First-principles data

When a surface Si atom (bonded to 3 Co and 2 Si, and to I and Ti of the adsorbate; level with the adsorbate-free surface's top heavy atom; one of 2 alike) beside intact adsorbed TiI4 on pristine CoSi₂(111) terminated by a complete Si–Co–Si triple layer (adsorption density 0.91 nm⁻²) is calculated with r2SCAN+rVV10 (remark: partly dissociated, with a bond stretched by over 18%; at best metastable, as a reacted form is lower), the shortest Si–Co bond length is 2.19 angstrom, the max. Si-Co bond distance is 2.31 angstrom, the minimum Si–Si bond length is 2.56 angstrom, the longest Si-Si bond distance is 2.60 angstrom, the surface–adsorbate Si–I bond length is 2.74 angstrom and the surface–adsorbate Si–Ti bond length is 2.81 angstrom.